First-principles data

orthorhombic Pd4Ni4SnGe3 (space group Fmm2) | MACE-MPA-0 (machine-learned potential) | bulk modulus K: 148 GPa